First-principles data

hydroxylated monoclinic HfO2(-111), with 2.3 terminal OH and 2.3 bridging OH per nm², reaction O-H* + HfCl4 → O-HfCl3* + HCl at a full inhibitor layer of (dimethylamino)trimethylsilane (bound by SiMe3(NMe2) + H* → SiC3H9* + C2H7N; 3.1 per nm²), less one molecule per cell,, 1.31 nm² cell, gas at 10 Pa / transition-state theory on rev-vdW-DF2//r2SCAN+rVV10 (remark: not checked against measurements; from a constrained structure, not a true saddle; the reference layer relaxed to a lower form; with estimated vibrations) / log10 of net reaction events per site per second at 150 °C, disregarding competing reactions -2.0 / log10 of net reaction events per site per second at 250 °C, disregarding competing reactions 1.0 / log10 of net reaction events per site per second at 350 °C, disregarding competing reactions 2.9
bare TiN(100), reaction Ru(EtCp)(NC4H4) → C11H12NRu* + H* (by C-H scission, on the surface's metal atoms; Ru(EtCp)(NC4H4) = (ethylcyclopentadienyl)(pyrrolyl)ruthenium), 1.16 nm² cell / r2SCAN+rVV10 (remark: not checked against measurements) / reaction energy from the separated reactants to the adsorbed products -1.63 eV